* otherwise H-terminated Si(001)-2×1, band of the Si-Cl stretch of Cl bonded to Si (mixed with the antisymmetric Si-C stretch of C bonded to four Si; skeletal bend at C bonded to four Si; the higher in wavenumber of 2 such; one mode per cell) at the reacting site after the step SiH2Cl2(g) → SiH2Cl* + Cl* (at the two atoms of one dimer (bare Si and bare C)), cell area 2.4 nm²: DFT (PBEsol) (remark: not checked against measurements; the product may have lower forms; rough, from few k-points) in-plane infrared intensity Ix + Iy per cell 220 km/mol
* alpha-cristobalite SiO2 (101) surface carrying 4.9 × 10¹⁴ single silanols/cm², band of the O-H stretch of weakly hydrogen-bonded OH bonded to Si (2 modes per cell) at the reacting site before the step O-H* + Mo(NtBu)2(NMe2)2 → O-Mo(NtBu)2(NMe2)* + HNMe2, cell area 1.6 nm²: DFT (PBEsol) (remark: not checked against measurements) IR intensity per cell with the field normal to the surface 28 km/mol